Computed values

compound	symmetry	method	computed electronic band gap [eV]	expt.
Ta2V4O9	P-3c1	r2SCANh	2.18	-
Sr3Al2Si3O12	Ia-3d	r2SCAN0	7.61	-
pyrite-type PtAs2	-	DFT-HSE06	0.62	band gap = 0.55 eV
Na4Zn3V3O12Cl	P63	DFT-HSE06	5.20	-
YSbO4	P2/c	DFT-HSE06	4.39	-
HBO2	Cc	TASK	9.77	-
BeZn8As6	P21	DFT-HSE06	0.67	-
CaGe3Se4	Cc	B3LYP	2.26	-